First-principles data

1. HgGeS [#11]: r2SCAN+rVV10 total magnetic moment per atom 0.00 μB/atom
2. MgMn6O12 [#9]: DFT (r2SCAN) total magnetic moment per atom 0.00 μB/atom
3. La2Pt4Cu3 [Cmce]: DFT (r2SCAN) total magnetic moment per atom 0.00 μB/atom
4. ZnGa2SiAs4 [#82]: DFT (r2SCAN) total magnetic moment per atom 0.00 μB/atom
5. NpNi4Pt [F-43m]: DFT (r2SCAN) (remark: the magnetic order is undecided) total magnetic moment per atom 0.23 μB/atom
6. HfZrTi2Sb2 [#107]: DFT (r2SCAN) (remark: the magnetic order is undecided) total magnetic moment per atom 0.00 μB/atom
7. orthorhombic germanium(II) sulfide [#62]: rev-vdW-DF2 total magnetic moment per atom 0.00 μB/atom
8. Na4CoO3 [#9]: r2SCAN+U total magnetic moment per atom 0.00 μB/atom